Calculated properties

r²SCAN+rVV10 predicts that tetragonal Y5Te4Se (space group I4/mmm) has a ΔEf of -1.64 eV per atom.
r2SCAN meta-GGA gives Ni2Ru2Rh7 (space group P-1) an intraband plasma frequency of 4.33 eV, a square root of the mean-square Fermi velocity of 2.88 ×10⁵ m/s, a ρ0λ product of 8.40 ×10⁻¹⁶ Ω m², a minimum plasma frequency of 4.00 eV, a largest principal plasma frequency of 4.64 eV and a ρλ product along the best axis of 7.35 ×10⁻¹⁶ Ω m².
r²SCAN+rVV10 gives rhombohedral Na2ICl (space group R-3m) a hole eff. mass (ab plane) of 1.1 m_e.
r2SCAN meta-GGA gives tetragonal La2Rh3SnGe4 (space group P-4m2) a DOS(EF) (with SOC) of 0.40 per eV per atom.
r²SCAN+rVV10 predicts that monoclinic C11H13NO3 (space group P21) has a Vzz(N) of -2.83 ×10²¹ V/m², a N quadrupolar asymmetry parameter ηQ of 0.67, a magnitude of the N quadrupole coupling constant of 1.40 MHz and a highest nuclear quadrupole resonance frequency of nitrogen of 1.29 MHz.
r²SCAN+rVV10 gives monoclinic C12H12Br4O2 (space group C2/c) a hull distance of 233 meV/atom, an E_coh per atom of 4.53 eV per atom and a crystal density of 2.38 g/cc.
r2SCAN meta-GGA gives tetragonal SrRhIrB2 (space group I-4m2) a volume-specific absorption cross-section σ_abs/V of a small sphere in H₂O (400–700 nm) of 16 μm²/μm³ and a volume-specific absorption cross-section σ_abs/V of a small sphere in H₂O (700–1350 nm) of 9.4 μm²/μm³.
r²SCAN+rVV10 gives LaTaS4 (space group I41/amd) a bandgap pressure coefficient αP of -17.3 meV/GPa, a calculated band gap volume deformation potential of 0.96 eV, a calculated dE_g^dir/d ln V of 1.18 eV and a bulk modulus of 55.1 GPa.
r²SCAN shifted to the HSE06 gap gives Rb2CuCl2F2 (space group Immm) an index of refraction along a at a wavelength of 589 nm of 1.70, a refractive index along the b axis at 589 nm of 1.55 and an index of refraction along c at a wavelength of 589 nm of 1.68.
r2SCAN meta-GGA predicts that orthorhombic PtAg5Zn6 (space group Immm) has an optical reflectivity R at 450 nm of 44 %, an optical reflectivity R at 550 nm of 81 %, an optical reflectivity R at 633 nm of 90 % and an optical reflectivity R at 650 nm of 91 %.
r2SCAN meta-GGA predicts that tetragonal Hf5FeCo4 (space group P4/mmm) has a ΔEf of -0.36 eV per atom.
r2SCAN meta-GGA predicts that orthorhombic V6Mo5Ge (space group Immm) has an energy width ΔE of the hyperbolic window of 0.00 eV and an average interband contribution to Im(ε) in the 800–2500 nm range of 66.
r²SCAN+rVV10 shifted to the HSE06 gap gives monoclinic lanthanum diselenide (LaSe2) (space group P21/c) an index of refraction along a at a wavelength of 589 nm of 3.10, an index of refraction along c at a wavelength of 589 nm of 4.28 and a refractive index along the b axis at 589 nm of 4.71.
r²SCAN shifted to the HSE06 gap predicts that kozyrevskite (Cu4O(AsO4)2) has a threshold energy for direct absorption of 1 per micrometer of 3.49 eV, a calculated absorption onset relative to the band gap of 0.05 eV, a threshold energy for direct absorption of 10 per micrometer of 3.56 eV, an α_direct at λ = 589 nm of 0.00 per μm and an ideal PCE at 0.5 μm absorber thickness (direct transitions only) of 1.3 %.
r2SCAN meta-GGA predicts that orthorhombic Ni3Sb2 (space group Ibam) has a Ni 3d electron count per atom (filled states) of 8.9, a normalized first moment of the occupied Ni 3d projected density of states about EF of -1.93 eV, a Sb 5s electron count per atom (filled states) of 1.7, a normalized first moment of the occupied Sb 5s projected density of states about EF of -9.94 eV, a Sb 5p electron count per atom (filled states) of 3.5 and a normalized first moment of the occupied Sb 5p projected density of states about EF of -4.12 eV.
r²SCAN+rVV10 gives monoclinic C15H22O2 (space group C2) a ΔEf of -0.19 eV per atom.